alpha-Al2O3 in R-3c, Ca on Al's site next to Zr on Al's site, charge +1, spin 1/2, about C1 symmetry, nucleus: Ca with 6 O at 2.06 to 2.40 Å, part of the defect, 4.08 Å from the atom with the most spin
functional: DD-PBE0 on HSE06 geometries
remark: the isotropic part lacks core polarization
⁴³Ca Fermi-contact hyperfine constant: -13.0 MHz
anisotropic ⁴³Ca hyperfine constant b (A∥ = a + 2b): -3.47 MHz

gaseous Ir(C4H6), name: (butadiene)iridium
functional: G0W0@ωB97X-D3(BJ)//ωB97X-D3(BJ)
remark: not checked against measurements
EB of occupied level 7 (numbered from the HOMO, degenerate levels grouped): 9.7 eV
EB of occupied level 8 (numbered from the HOMO, degenerate levels grouped): 10.2 eV
EB of occupied level 9 (numbered from the HOMO, degenerate levels grouped): 10.8 eV
EB of occupied level 10 (numbered from the HOMO, degenerate levels grouped): 12.3 eV
EB of occupied level 11 (numbered from the HOMO, degenerate levels grouped): 13.5 eV
EB of occupied level 12 (numbered from the HOMO, degenerate levels grouped): 13.8 eV

interfacial Hf in the Cu(111)/Ti-TiN(111) coincidence interface (Ti-terminated TiN), ground-state solute site, one solute per 0.66 nm² of interface, lattice-matched at 4:3 surface cells with a 30° twist, TiN strained by -2.4% and -2.4%
functional: r2SCAN
remark: an idealized interface, with no sites tried inside the TiN
distance between the hafnium solute and its closest copper neighbor: 2.55 angstrom
distance between the hafnium solute and its closest titanium neighbor: 2.64 angstrom
net atomic charge of the Hf solute (Bader): 1.17 e
Hirshfeld spin moment of the Hf solute: 0.00 μ_B
Voronoi volume VV of solute Hf: 13.9 Å3

CH2CH2I/Ir(111) (methylcyclopentadienyl precoverage 1.9 nm⁻²), cell cross-section 1.61 nm^2
functional: RPBE//rev-vdW-DF2
remark: the same calculation in rev-vdW-DF2 missed its lab check on clean surfaces; the clean surface's cell may differ in width
change in adsorbate binding energy from the clean surface (positive = weakened, negative = strengthened): 0.60 eV

Al(CH3)F2 adsorbed on Rh(100)
functional: rev-vdW-DF2
remark: this method missed its lab check on binding energies; some starts fell apart, so it may be short-lived
harmonic free energy of adsorption at 10 Pa and 200 °C: 0.00 eV
harmonic free energy of adsorption at 10 Pa and 300 °C: 0.25 eV
harmonic free energy of adsorption at 10 Pa and 400 °C: 0.49 eV

bare W(110), ordered monolayer of the carboxylic acid C7HF5O2 (R-COOH → RCOO* + ½ H2, R = pentafluorophenyl), 4.04 molecules per nm², 2 per cell
functional: BEEF-vdW on rev-vdW-DF2 geometries
remark: this kind of calculation missed its lab check; such changes were mostly too negative
ΔWF upon coating: 0.08 eV

fluorinated (-111) facet of m-HfO2 carrying 18.3 F per nm², one impact of a neutral 5 eV F atom, vertical incidence, aimed 0.1 Å from the highest Hf, line passing 0.54 Å from an F at z = +1.8 Å and 0.10 Å from an Hf at z = 0 (z up from the top), slab 0 K
functional: r²SCAN molecular dynamics
remark: the total energy wasn't well conserved; one trajectory, not a mean
maximum E_recoil over all O atoms of the slab: 0.64 eV
maximum E_recoil over all Hf atoms of the slab: 0.25 eV
maximum E_recoil over all F atoms of the slab: 3.02 eV

BAs (F-43m) with 3.12% of the B atoms replaced by C (1.1×10²¹ cm⁻³), periodic neutral impurities, r2SCAN lattice of the undoped host, spin-orbit coupling neglected
functional: LAK on r²SCAN geometries
remark: not checked against measurements
electron–dopant coupling strength (RMS matrix element × cell volume, Δk = 0.66 Å⁻¹, 0.01 eV from the CB edge): 60 eV Å³

amorphous ternary oxide containing indium and gallium in a mole ratio of 3 to 1, O atom (bonded to 3 In and 1 Ga; 3.70 Å from the defect) at interstitial H (charge +1; as a hydroxyl; nearest metals Ga at 2.5 Å, In at 2.5 Å, Ga at 2.7 Å, In at 2.7 Å and Ga at 3.0 Å)
functional: LAK on r²SCAN geometries
remark: such values missed their lab check; a learned potential made the glass; includes a lasting rearrangement of the glass
nuclear quadrupole coupling constant C_Q of ¹⁷O: 2.73 MHz

SiO2(101) (α-cristobalite, 4.9 single silanols/nm²), band of the N-Si stretch of SiH bonded to two N and O (mixed with the symmetric N-C stretch of CH3 bonded to N; one mode per cell) at the reacting site after the step Hf-O-H* + SiH(NMe2)3 → Hf-O-SiH(NMe2)2* + HNMe2 (earlier: HfCl4 binds at O-H and loses Cl as HCl, then H2O replaces the grafted group's Cl with OH, releasing HCl (three times)), supercell cross-section 1.6 nm²
functional: rev-vdW-DF2
remark: the product may have lower forms
mean bond length ⟨r⟩ of the stretching bonds: 1.820 angstrom

amorphous In-Ga-Zn oxide (In:Ga:Zn = 1:4:1), Ga atom (bonded to 5 O; to 6 O without the defect; 2.40 Å from the defect) at an O vacancy (charge +2; the missing O was bonded to 1 In, 2 Ga and 1 Zn; nearest metals Ga at 1.9 Å, Zn at 2.2 Å, In at 2.3 Å, Ga at 2.4 Å and Ga at 3.5 Å)
functional: r2SCAN
remark: such values missed their lab check; a learned potential made the glass; includes a lasting rearrangement of the glass
NQCC C_Q for Ga-71: 16.1 MHz
asymmetry parameter η of the electric field gradient tensor: 0.76

gas-phase dissociative ionization e⁻ + ZnMe(SiCl3) → ZnMe + SiCl3⁺ + 2 e⁻
functional: CCSD(T)//ωB97X-D3(BJ)
remark: not checked against measurements
0 K thermochemical limit for the reaction: 11.02 eV

scandium-doped HfO2 in the polar Pca2_1 phase, Sc on 6.25% of cation sites with compensating V_O on 1.56% of O sites, (001) film, +1% biaxial strain, Hf30Sc2O63 SQS cell, homogeneous polarization switching via Pbcm with O crossing the cation planes
functional: r2SCAN
remark: not checked against measurements
polarisation switching barrier: 182.1 meV per formula unit
ΔE(reversed − initial), same dopant site occupancy: 2.0 meV per formula unit
Ps = ΔP/2 along the c axis: 69.7 μC cm⁻²

erbium-doped HfO2 in the polar Pca2_1 phase, Er on 6.25% of cation sites with compensating V_O on 1.56% of O sites, film constrained in plane to the (001) net of the polar phase, biaxially strained by 0%, own lowest-energy orientation, alloy modeled by one Hf30Er2O63 SQS
functional: LDA
remark: not checked against measurements
relative energy with respect to the ferroelectric Pca2_1 film: 0.0 meV per formula unit

Al2Ti in Cmmm, anti-site disordering, Bragg–Williams order parameter 0.74, with 1 for perfect order and 0 for complete disorder, initialized ferromagnetically
functional: PBEsol
remark: relaxed without spin
mean absolute local magnetic moment: 0.00 μ_B
highest absolute value of the atom-resolved magnetic moments mi: 0.05 μ_B

otherwise H-passivated C(111) diamond surface, reaction B(CH3)3(g) → B(CH3)2* + CH3* (dissociative adsorption) at two neighbouring top atoms (bare C and bare C), periodic surface cell, 0.88 nm²
functional: HSE06-D3(BJ)//r²SCAN+rVV10
remark: not checked against measurements; a structure isn't fully relaxed; its electronic state is in doubt
pre-reaction adsorption energy, negative when bound: -0.44 eV
product energy referenced to the separated reactants: -2.51 eV

polar orthorhombic (Pca21) Hf0.75Zr0.25O2 with Ga on 12.5% of the cation sites and compensating vacancies on 3.12% of the O sites, stress-free, one quasi-random Hf21Zr7Ga4O62 cell, lowest unconstrained path found for polarization reversal in 32 formula units
functional: LDA
remark: not checked against measurements
polarisation switching barrier: 49.4 meV per formula unit

B-substituted Si site at the tetragonal MoSi2(110)–β-Si3N4(0001) coincidence-lattice interface, substituting for Si 1.3 Å from the interface plane, one solute atom per 0.53 nm², matched at 3:1 surface cells, rotated by 29.9°, Si3N4 strained by 3.1% and 2.8%
functional: r2SCAN
remark: not checked against measurements; an idealized interface, with no sites tried inside the Si3N4; the solute relaxes over 1 Å off that site
solute binding energy relative to a substitutional site in bulk MoSi2, negative if bound: -0.27 eV

ordered Hf0.5Zr0.5O2 in Pc, Sr–F complex (SrHf–FO), polar orthorhombic phase, Hf and Zr in alternate (001) planes, charge 0, spin 1/2, on the O site with 2 Hf and 1 Zr at a mean 2.11 Å, about C1 symmetry, nucleus: Sr with 1 F at 2.25 Å and 7 O at 2.31 to 3.13 Å, part of the defect, 4.67 Å from the atom with the most spin
functional: r²SCAN on HSE06 geometries
remark: this charge is never the stable one; the defect's images may have set the spin's place; the isotropic part lacks core polarization
isotropic ⁸⁷Sr hyperfine coupling constant: -5.56 MHz
b(⁸⁷Sr) (hyperfine convention A∥ = a + 2b): -2.78 MHz

TaSi2 in P6222, carbon trapped by the tantalum vacancy, 4 Si around C, vacancy creation plus C insertion, diamond and elemental Ta reservoirs
functional: r²SCAN+rVV10 on rescaled r²SCAN geometries
remark: not checked against measurements
dissolution energy neglecting zero-point vibrations: 5.88 eV

amorphous In2O3 (a-In2O3), O atom (bonded to 4 In; 2.87 Å from the defect) at interstitial H (charge +1; as a hydroxyl; nearest metals In at 2.5 Å, In at 2.6 Å, In at 2.7 Å, In at 2.8 Å and In at 2.9 Å)
functional: r2SCAN
remark: not checked against measurements; a learned potential made the glass; without the cell's charged background, about 0.2 eV higher per unit of positive charge; with the core hole its sign may differ
initial-state ΔBE(O 1s) vs. the O mean in the defect-free film: -0.05 eV
initial-state contribution to the O 1s binding energy shift, referenced to the same atom with no defect present: 0.06 eV

sphalerite ZnTe, C substituting for Zn (CZn), charge state q = 0
functional: HSE06 (partly with r²SCAN force constants) + T-matrix and Boltzmann transport
remark: the same calculation in r2SCAN missed its lab check; from a small supercell, whose images affect the defect strongly
300 K lattice thermal conductivity at a defect density of 1E17 cm-3: 17.9 W/(m·K)
lattice thermal conductivity (LTC) with 1 × 10^18 defects/cm^3 at T = 300 K: 17.7 W/(m·K)
lattice thermal conductivity κl (300 K, 1e19 defects/cm³): 15.8 W/(m·K)
kph (300 K, defect conc. 1e20 cm⁻³): 9.44 W/(m·K)
phonon thermal conductivity at 300 K and a defect density of 1 × 10²¹ cm⁻³: 3.35 W/(m·K)

the reaction SiH2Cl2* → SiH2Cl* + Cl* on Ni/Si-terminated NiSi(111) precovered with 6.9 Cl per nm², 1.16 nm² cell
functional: optB88-vdW//rev-vdW-DF2
remark: the same calculation in rev-vdW-DF2 missed its lab check on clean surfaces' barriers
activation barrier relative to the adsorbed reactant: 1.44 eV
transition-state energy referenced to the vapor-phase reactant: 0.94 eV

bare (110) surface of InP, band of the rock of CH3 bonded to N (the higher in wavenumber of 2 such; one mode per cell) at the reacting site after the step SiMe3(NMe2) → SiMe3* + NMe2*, supercell cross-section 1.5 nm²
functional: r²SCAN+rVV10
remark: not checked against measurements; the product may have lower forms
IIR per cell (E ⊥ surface): 0.1 km/mol